Simulation summary

An Al atom (bonded to 5 O at 1.80 to 1.96 Å; 3.9 Å into the amorphous Al2O3 from the interface) in a stack of Al2O3 on Si(001) was studied in r2SCAN ΔSCF on HSE06 geometries (remark: atoms' shifts narrowly missed their lab check; one small model of the interface; the frozen core made Al's shifts 12% off in test molecules), where its core-level Al 2p binding-energy shift (relative to the mean line inside the amorphous Al2O3) equals -0.22 eV. An oxygen interstitial defect (O(i)) in AlN (charge 0, atom: Al with 1 O at 1.73 Å and 3 N at 1.86 to 1.88 Å, 1.7 Å from the defect) was studied in HSE06 ΔSCF on r2SCAN geometries (remark: such values missed their lab check, which had only other elements), where its core-level Al 2p binding-energy shift (relative to the perfect crystal) equals 0.07 eV. An Al atom (bonded to 5 O at 1.75 to 2.18 Å; 0.1 Å into the amorphous InGaZnO4 from the interface) in a stack of amorphous Al2O3 on amorphous InGaZnO4 was studied in r2SCAN ΔSCF on HSE06 geometries (remark: atoms' shifts narrowly missed their lab check; one small model of the interface; the frozen core made Al's shifts 12% off in test molecules; the band offset between the layers probably has the wrong sign), where its core-level Al 2p binding-energy shift (relative to the mean line inside the amorphous Al2O3) equals -0.97 eV. An Al atom (bonded to 4 O at 1.70 to 1.82 Å; 3.0 Å into the amorphous Al2SiO5 from the interface at the Ga face (0001) of GaN) in a stack of (0001) GaN capped with Al2SiO5 was studied in PBEsol ΔSCF on HSE06 geometries (remark: atoms' shifts narrowly missed their lab check; one small model of the interface; the frozen core made Al's shifts 12% off in test molecules), where its core-level Al 2p binding-energy shift (relative to the mean line inside the amorphous Al2SiO5) equals -1.11 eV, its initial-state part of the Al 2p shift (relative to the mean line inside the amorphous Al2SiO5) equals -1.13 eV and its final-state (screening) part of the Al 2p shift (relative to the mean line inside the amorphous Al2SiO5) equals 0.02 eV. An Al atom (bonded to 4 N at 1.88 to 1.93 Å; 1.4 Å into the Al0.25Ga0.75N from the interface at the N face (000-1) of Al0.25Ga0.75N) in a stack of SiO2/Al0.25Ga0.75N stack with interfaces on the polar Al0.25Ga0.75N faces was studied in HSE06 ΔSCF (remark: atoms' shifts narrowly missed their lab check; one small model of the interface; the frozen core made Al's shifts 12% off in test molecules), where its core-level Al 2p binding-energy shift (relative to the mean line inside the Al0.25Ga0.75N) equals 0.26 eV. An Al atom (bonded to 4 O at 1.77 to 2.04 Å and 1 N at 2.00 Å; bonded to the added N; 0.3 Å into the amorphous In3GaZn2O8 from the interface) at an O vacancy with added NH (charge 0; 1.1 Å into the amorphous In3GaZn2O8 from the interface) in a stack of Al2O3 on In3GaZn2O8 (both amorphous) was studied in PBEsol ΔSCF on HSE06 geometries (remark: atoms' shifts narrowly missed their lab check; one small model of the interface; the frozen core made Al's shifts 12% off in test molecules; includes this model's interface dipole), where its core-level Al 2p binding-energy shift (relative to the mean line inside the amorphous Al2O3 without the defect) equals -0.58 eV, its initial-state part of the Al 2p shift (relative to the mean line inside the amorphous Al2O3 without the defect) equals -0.31 eV and its final-state (screening) part of the Al 2p shift (relative to the mean line inside the amorphous Al2O3 without the defect) equals -0.27 eV. An Al atom (bonded to 4 N at 1.90 to 1.91 Å; 3.4 Å from the defect's centre; 1.0 Å into the Al0.25Ga0.75N from the interface at the N face (000-1) of GaN) at interstitial H (charge +1; 0.2 Å into the GaN from the interface at the N face (000-1) of GaN) in a stack of pseudomorphic Al0.25Ga0.75N on GaN(0001) was studied in r2SCAN ΔSCF on HSE06 geometries (remark: atoms' shifts narrowly missed their lab check; one small model of the interface; the alloy is an ordered stand-in; the frozen core made Al's shifts 12% off in test molecules), where its core-level Al 2p binding-energy shift (relative to the same atom without the defect) equals 0.37 eV. Substitutional aluminum complexed with a fluorine interstitial defect (Al(Ge)–F(i)) in Ge (at the measured lattice, charge -2, atom: Al with 1 F at 1.80 Å and 4 Ge at 2.45 to 2.58 Å, part of the defect) was studied in PBEsol ΔSCF on r2SCAN geometries (remark: such values missed their lab check, which had only other elements; one k-point can split like atoms by about 0.3 eV), where its core-level Al 2p binding-energy shift (relative to Al on Ge's site at charge -1) equals -0.06 eV. The aluminum self-interstitial (Al(i)) in corundum (Al2O3) (charge -1, atom: Al with 3 O at 1.90 to 1.92 Å and 2 Al at 2.23 to 2.30 Å, part of the defect) was studied in HSE06 ΔSCF on r2SCAN geometries (remark: such values missed their lab check, which had only other elements), where its core-level Al 2p binding-energy shift (relative to the perfect crystal) equals -4.41 eV. Within PBEsol ΔSCF on r2SCAN geometries, an added Al atom (bonded to 4 O at 1.77 to 1.82 Å; 2.8 Å into the monoclinic HfO2(001) from the electrode's outer plane) at Al on Hf's site (2.8 Å into the monoclinic HfO2(001) from the electrode's outer plane) in a stack of Ti3AlC(001)/m-HfO2(001)/Ti3AlC(001) stack (remark: atoms' shifts narrowly missed their lab check; one small model of the interface; the stack's own moments are left out; the frozen core made Al's shifts 12% off in test molecules) is found to have a core-level Al 2p binding-energy shift (relative to the mean line inside the electrode without the defect) of 2.85 eV, an initial-state part of the Al 2p shift (relative to the mean line inside the electrode without the defect) of 1.62 eV and a final-state (screening) part of the Al 2p shift (relative to the mean line inside the electrode without the defect) of 1.23 eV. Al on Ga's site next to a vacancy of Zn in InGaZnO4 (P2/m) (Ga and Zn ordered in rows, charge -2, atom: Al with 5 O at 1.76 to 2.10 Å, part of the defect) was studied in HSE06 ΔSCF on r2SCAN geometries (remark: such values missed their lab check, which had only other elements), where its core-level Al 2p binding-energy shift (relative to Al on Ga's site at charge 0) equals -0.84 eV. An Al atom (bonded to 3 O at 1.75 to 1.85 Å and 1 Al at 2.66 Å; 1.7 Å from the defect's centre; 4.6 Å into the amorphous Al2O3 from the interface at the Ga face (0001) of Al0.25Ga0.75N) at an O vacancy (charge 0; 4.8 Å into the amorphous Al2O3 from the interface at the Ga face (0001) of Al0.25Ga0.75N) in a stack of (0001) Al0.25Ga0.75N capped with Al2O3 was studied in HSE06 ΔSCF (remark: atoms' shifts narrowly missed their lab check; one small model of the interface; the glass has partly ordered; atoms move off their sites; the frozen core made Al's shifts 12% off in test molecules; includes this model's interface dipole), where its core-level Al 2p binding-energy shift (relative to the mean line inside the Al0.25Ga0.75N without the defect) equals 0.23 eV. An Al atom (bonded to 3 O at 1.77 to 1.89 Å and 1 N at 1.83 Å; 0.4 Å into the amorphous Al2O3 from the interface) in a stack of Al2O3 on Si3N4 (both amorphous) was studied in PBEsol ΔSCF on HSE06 geometries (remark: atoms' shifts narrowly missed their lab check; one small model of the interface; the frozen core made Al's shifts 12% off in test molecules), where its core-level Al 2p binding-energy shift (relative to the mean line inside the amorphous Al2O3) equals -0.53 eV, its initial-state part of the Al 2p shift (relative to the mean line inside the amorphous Al2O3) equals -0.29 eV and its final-state (screening) part of the Al 2p shift (relative to the mean line inside the amorphous Al2O3) equals -0.24 eV. Within r2SCAN ΔSCF on HSE06 geometries, an Al atom (bonded to 4 O at 1.74 to 1.82 Å; 2.5 Å from the defect's centre; 0.1 Å into the amorphous Al2O3 from the interface) at interstitial H (charge +1; 1.9 Å into the amorphous SiO2 from the interface) in a stack of Al2O3 on SiO2 (both amorphous) (remark: atoms' shifts narrowly missed their lab check; one small model of the interface; the frozen core made Al's shifts 12% off in test molecules) is found to have a core-level Al 2p binding-energy shift (relative to the mean line inside the amorphous Al2O3 without the defect) of 1.74 eV. Within r2SCAN ΔSCF on HSE06 geometries, an Al atom (bonded to 4 O at 1.70 to 1.80 Å; 1.8 Å from the defect's centre; 3.3 Å into the amorphous Al2O3 from the interface) at an O vacancy (charge +2; 5.1 Å into the amorphous Al2O3 from the interface) in a stack of Al2O3 on InGaZn4O7 (both amorphous) (remark: atoms' shifts narrowly missed their lab check; one small model of the interface; includes a wider rearrangement of the stack; the frozen core made Al's shifts 12% off in test molecules) is found to have a core-level Al 2p binding-energy shift (relative to the mean line inside the amorphous Al2O3 without the defect) of 0.64 eV. Within HSE06 ΔSCF, an Al atom (bonded to 5 O at 1.81 to 1.91 Å; 2.1 Å from the defect's centre; 1.8 Å into the amorphous Al2O3 from the interface at the Ga face (0001) of GaN) at an O vacancy (charge 0; 0.8 Å into the amorphous Al2O3 from the interface at the Ga face (0001) of GaN) in a stack of (0001) GaN capped with Al2O3 (remark: atoms' shifts narrowly missed their lab check; one small model of the interface; the glass has partly ordered; the frozen core made Al's shifts 12% off in test molecules) is found to have a core-level Al 2p binding-energy shift (relative to the same atom without the defect) of 0.11 eV. Within HSE06 ΔSCF, an Al atom (bonded to 4 N at 1.90 to 1.91 Å; 1.0 Å into the Al0.5Ga0.5N from the interface at the N face (000-1) of GaN) in a stack of fully strained Al0.5Ga0.5N epilayer on GaN(0001) (remark: atoms' shifts narrowly missed their lab check; one small model of the interface; the alloy is an ordered stand-in; the frozen core made Al's shifts 12% off in test molecules) is found to have a core-level Al 2p binding-energy shift (relative to the mean line inside the Al0.5Ga0.5N) of -0.10 eV. Aluminum replacing hafnium complexed with tin replacing hafnium (AlHf–SnHf) in monoclinic HfO2 (charge -3, atom: Al with 6 O at 1.84 to 2.17 Å, part of the defect) was studied in HSE06 ΔSCF on r2SCAN geometries (remark: such values missed their lab check, which had only other elements), where its core-level Al 2p binding-energy shift (relative to Al on Hf's site at charge -1) equals -0.66 eV. Aluminum replacing hafnium complexed with a hydrogen interstitial defect (Al(Hf)–H(i)) in ordered Hf0.5Zr0.5O2 (Pc, #7) (polar orthorhombic phase, Hf and Zr in alternate (001) planes, charge 0, atom: Al with 6 O at 1.87 to 2.03 Å, part of the defect) was studied in r2SCAN ΔSCF (remark: such values missed their lab check, which had only other elements), where its core-level Al 2p binding-energy shift (relative to Al on Hf's site at charge -1) equals 0.00 eV, its initial-state part of the Al 2p shift (relative to Al on Hf's site at charge -1) equals -0.02 eV and its final-state (screening) part of the Al 2p shift (relative to Al on Hf's site at charge -1) equals 0.02 eV. An Al atom (bonded to 6 O at 1.91 to 2.01 Å; 1.0 Å into the amorphous Al2O3 from the interface) in a stack of layer of (100)-oriented o-HfO2 with an amorphous Al2O3 underlayer was studied in PBEsol ΔSCF on HSE06 geometries (remark: atoms' shifts narrowly missed their lab check; one small model of the interface; the frozen core made Al's shifts 12% off in test molecules), where its core-level Al 2p binding-energy shift (relative to the mean line inside the amorphous Al2O3) equals 0.24 eV, its initial-state part of the Al 2p shift (relative to the mean line inside the amorphous Al2O3) equals 0.52 eV and its final-state (screening) part of the Al 2p shift (relative to the mean line inside the amorphous Al2O3) equals -0.28 eV. Within r2SCAN ΔSCF on HSE06 geometries, an Al atom (bonded to 4 O at 1.75 to 1.81 Å; 1.0 Å into the amorphous Al2O3 from the interface) in a stack of Al2O3 on gallium-terminated (001) GaAs (remark: atoms' shifts narrowly missed their lab check; one small model of the interface; the frozen core made Al's shifts 12% off in test molecules) is found to have a core-level Al 2p binding-energy shift (relative to the mean line inside the amorphous Al2O3) of -0.51 eV. Within r2SCAN ΔSCF on HSE06 geometries, an Al atom (bonded to 6 O at 1.87 to 2.02 Å; 0.9 Å into the amorphous Al2O3 from the SiO2/Al2O3 interface nearest the channel's lower face) in a stack of Al2O3/SiO2 bilayer on (001) silicon (remark: atoms' shifts narrowly missed their lab check; one small model of the interface; the frozen core made Al's shifts 12% off in test molecules) is found to have a core-level Al 2p binding-energy shift (relative to the mean line inside the amorphous Al2O3) of 0.28 eV. Within r2SCAN ΔSCF, an Al atom (bonded to 6 O at 1.88 to 2.05 Å; 3.9 Å into the amorphous Al2O3 from the electrode's outer plane) in a stack of amorphous Al2O3 capacitor with TaN(001) electrodes and 4.8 excess O atoms per nm² (remark: atoms' shifts narrowly missed their lab check; one small model of the interface; the stack has a lower, rebuilt form; the shift's zero is unsure by a few tenths of an eV; the frozen core made Al's shifts 12% off in test molecules) is found to have a core-level Al 2p binding-energy shift (relative to the mean line 3 to 5.5 Å from the metal in the amorphous Al2O3) of 0.22 eV. Antisite aluminum on the arsenic sublattice (AlAs) in AlAs (charge -2, atom: Al with 4 Al at 2.44 to 2.45 Å, part of the defect) was studied in r2SCAN ΔSCF (remark: such values missed their lab check, which had only other elements), where its core-level Al 2p binding-energy shift (relative to the perfect crystal) equals -4.22 eV, its initial-state part of the Al 2p shift (relative to the perfect crystal) equals -3.93 eV and its final-state (screening) part of the Al 2p shift (relative to the perfect crystal) equals -0.29 eV.